First-principles data

PBE gives the TaWC (11-20) surface (space group P3m1, no. 156) (4.6 Å film) a DOS near EF (about ±0.2 eV) of 0.823 states/eV per atom.
PBE predicts that the (101) surface of AgAu (space group P4/mmm) (11.7 Å film) has a DOS near EF (about ±0.2 eV) of 0.283 states/eV per atom.
rev-vdW-DF2 predicts that a two-dimensional (2D) nanosheet of ordered FeSe0.5Te0.5 (space group P4mm, no. 99) (2 layers) has a DOS near EF (about ±0.2 eV) of 0.693 states/eV per atom, a spin polarization P close to the Fermi level of -1.44 % and a max. atomic spin moment ms of 1.760 μB.
PBE gives NbMoAs2 (space group P2_1/m, no. 11) a DOS near EF (about ±0.2 eV) of 0.582 states/eV per atom.
r2SCAN gives the Nb4TiN5 (110) surface (space group I4/mmm, no. 139) (6.6 Å film) a DOS near EF (about ±0.2 eV) of 0.572 states/eV per atom.
LDA gives the (001) surface of HfCuGe (space group I4/mmm) (13.3 Å film) a DOS near EF (about ±0.2 eV) of 0.458 states/eV per atom.
rSCAN gives the LiFeP (100) surface (space group P4/nmm, no. 129) (5.5 Å film) (remark: doubtful) a DOS near EF (about ±0.2 eV) of 0.725 states/eV per atom.
PBEsol gives the PtAu (10-10) surface (space group R-3m, no. 166) (4.1 Å film) a DOS near EF (about ±0.2 eV) of 0.985 states/eV per atom.